When an O atom (bonded to 1 In and 3 Zn at 1.90 to 2.20 Å) in amorphous In-Ga-Zn oxide (In:Ga:Zn = 2:1:3) (defect-free, quenched sample 2) is calculated with LAK on r2SCAN geometries (remark: such values missed their lab check; a learned potential made the glass), the quadrupole coupling C_Q of ¹⁷O is -2.56 MHz.

We ran r2SCAN with semicore states on an O atom (bonded to 2 In and 2 Zn at 1.94 to 2.23 Å) in amorphous In-Ga-Zn oxide (In:Ga:Zn = 4:2:3) (defect-free, quenched sample 5) (remark: such values missed their lab check; a learned potential made the glass) and found that its quadrupole coupling C_Q of ¹⁷O is -1.53 MHz.

We ran HSE06 on r2SCAN geometries on an O atom (bonded to 4 In; 2.94 Å from the defect) at interstitial H (charge -1; as a hydroxyl; nearest metals In at 2.7 Å, In at 2.7 Å, In at 2.7 Å, In at 2.8 Å and In at 2.9 Å) in amorphous indium gallium oxide with an atomic In:Ga ratio of 3:1 (remark: such values missed their lab check; a learned potential made the glass; it may ionize in a larger cell; metals trap two of the electrons, and in HSE06 such forms are almost never as stable as charge +1) and found that its quadrupole coupling C_Q of ¹⁷O is 3.16 MHz.

When an O atom (bonded to 2 In and 1 Zn at 1.87 to 2.10 Å) in low-density a-InGaZnO4 model with ρ = 4.75 g·cm⁻³ (undefected host, quenched structure no. 7) is calculated with LAK on r2SCAN geometries (remark: such values missed their lab check; a learned potential made the glass), the quadrupole coupling C_Q of ¹⁷O is 4.17 MHz.

We ran r2SCAN on an O atom (bonded to 2 In and 2 Ga; to 2 In and 1 Ga without the defect; 3.69 Å from the defect) at an O vacancy holding two H (charge 0; as two H on metals; the missing O was bonded to 1 In and 3 Zn; nearest metals Zn at 1.9 Å, Zn at 2.1 Å, In at 2.1 Å, Zn at 2.8 Å and Zn at 3.3 Å) in a-InGaZnO (In:Ga:Zn = 3:1:1) (remark: such values missed their lab check; a learned potential made the glass) and found that its quadrupole coupling C_Q of ¹⁷O is 2.62 MHz and its field-gradient asymmetry η is 0.72.

We ran LAK on r2SCAN geometries on an O atom (bonded to 3 In and 1 Zn; 3.27 Å from the defect) at an O vacancy holding one H (charge +1; as H on metal; the missing O was bonded to 4 In; nearest metals In at 2.2 Å, In at 2.2 Å, In at 2.3 Å, In at 2.3 Å and In at 3.4 Å) in a-InGaZnO (In:Ga:Zn = 10:1:1) (remark: such values missed their lab check; a learned potential made the glass) and found that its quadrupole coupling C_Q of ¹⁷O is 2.00 MHz.

We ran HSE06 on r2SCAN geometries on an O atom (bonded to 3 In; 2.69 Å from the defect) at an O vacancy (charge 0; the missing O was bonded to 4 In; nearest metals In at 1.8 Å, In at 2.2 Å, In at 2.3 Å, In at 2.5 Å and In at 3.7 Å) in a-InGaZnO (In:Ga:Zn = 5:1:3) (remark: such values missed their lab check; a learned potential made the glass) and found that its quadrupole coupling C_Q of ¹⁷O is 5.62 MHz.

When an O atom (bonded to 2 In, 1 Ga and 1 Zn; 2.34 Å from the defect) at an O vacancy holding one H (charge +1; as H on metal; the missing O was bonded to 2 In, 1 Ga and 1 Zn; nearest metals Zn at 2.0 Å, In at 2.1 Å, Ga at 2.3 Å, In at 2.5 Å and Zn at 3.2 Å) in amorphous In-Ga-Zn oxide (In:Ga:Zn = 3:1:2) is calculated with HSE06 on r2SCAN geometries (remark: such values missed their lab check; a learned potential made the glass), the quadrupole coupling C_Q of ¹⁷O is 2.43 MHz.